Calculated properties

r²SCAN run on ZnMo8O10 in I4_1md, (112) facet finished: surface energy = 1.94 J/m²